Crystal; Symmetry; Case; Functional; Surface formation energy [J/m2]
InMgSrBa; F-43m; (110) face, 8.8 Å thick film; DFT-PBEsol; 0.55